With PBE, we obtain for Sr2HfRuO6 (I4/m) (-1% biaxial strain in the (100) plane) a volume of 13.0 Å³ per atom.